compound  symmetry  system  theory  remark  result
theta-aluminum(III) oxide  -  substitutional fluorine impurity at the oxygen site adjacent to an interstitial hydrogen atom, charge -1, spin 1/2, on the O site with 3 Al at a mean 1.83 Å, about C1 symmetry, nucleus: H with 2 Al at 1.65 to 1.66 Å, part of the defect, 2.86 Å from the atom with the most spin  HSE06 hybrid DFT  this charge is never the stable one  isotropic component of the ¹H hyperfine tensor 10.7 MHz; ¹H anisotropic hyperfine constant b (A∥ = a + 2b) 4.26 MHz; atomic spin population (Voronoi partitioning) 0.032 electrons; net s-electron spin within the atom's projector augmented-wave sphere 0.003 electrons; integrated p spin density inside the atomic PAW sphere 0.001 electrons
hafnium zirconate  Pc, No. 7  substitutional gallium impurity at the hafnium site adjacent to an interstitial hydrogen atom, polar orthorhombic phase, Hf and Zr in alternate (001) planes, charge +1, spin 1/2, about C1 symmetry, nucleus: H with 1 O at 0.98 Å and 1 Zr at 2.42 Å, part of the defect, 3.43 Å from the atom with the most spin  HSE06 hybrid DFT  a lower, rearranged state exists  isotropic component of the ¹H hyperfine tensor 0.06 MHz; ¹H anisotropic hyperfine constant b (A∥ = a + 2b) 1.61 MHz; atomic spin population (Voronoi partitioning) 0.001 electrons
zircon-type ZrSiO4  -  substitutional lanthanum impurity at the zirconium site adjacent to an interstitial hydrogen atom, charge -1, spin 1/2, about C1 symmetry, nucleus: H with 1 O at 0.99 Å, part of the defect, 2.61 Å from the atom with the most spin  DD-PBE0 on HSE06 geometries  this charge is never the stable one  isotropic component of the ¹H hyperfine tensor 8.68 MHz; ¹H anisotropic hyperfine constant b (A∥ = a + 2b) 4.25 MHz; atomic spin population (Voronoi partitioning) 0.016 electrons
orthorhombic hafnium(IV) oxide  Pca21, No. 29  substitutional yttrium impurity at the hafnium site adjacent to an interstitial hydrogen atom, charge +1, spin 1/2, about C1 symmetry, nucleus: H with 1 O at 0.97 Å, 2 Hf at 2.42 Å and 1 Y at 2.75 Å, part of the defect, 2.98 Å from the atom with the most spin  DD-PBE0 on HSE06 geometries  the electron may be partly the host's own  isotropic component of the ¹H hyperfine tensor -0.07 MHz; ¹H anisotropic hyperfine constant b (A∥ = a + 2b) 2.31 MHz; atomic spin population (Voronoi partitioning) -0.002 electrons
h-boron nitride  P63/mmc, No. 194  substitutional carbon impurity at the boron site adjacent to an interstitial hydrogen atom, at the measured lattice, charge +1, spin 1/2, about C3v symmetry, nucleus: H with 1 C at 1.20 Å, part of the defect and with the most spin  PBEsol on HSE06 geometries  this charge is never the stable one  isotropic component of the ¹H hyperfine tensor 383 MHz; ¹H anisotropic hyperfine constant b (A∥ = a + 2b) 13.7 MHz; atomic spin population (Voronoi partitioning) 0.149 electrons